Simulation summary

Task: estimate the HSE06 result for the (010) surface of Co₂V₂O₇ (cobalt(II) pyrovanadate) in C2/m, #12 (4.2 Å film).
Answer: magnetic moment 0.55 μB/atom

Q: What does PBEsol give for Br substituting for O in Cs4RuO4 in I4/m (1 in 16) (remark: not the ground state; doubtful: the moment doesn't fit the electron count, so bands are partly filled on this k-mesh)?
A: The calculated widest gap in the density of states around E_F is 0.325 eV and the calculated E_LUMO − E_HOMO is 0.000 eV.

Q: What does r²SCAN give for Li substituting for Ti in A15 Ti3Ir in Pm-3n (1 in 24)?
A: The DOS within ~0.4 eV of E_F is 1.202 states/eV per atom.

Q: What does PBEsol give for the (010) surface of NiCu₄Al₂ in Cm, #8 (5.4 Å film)?
A: The specific surface energy is 1.85 J/m2.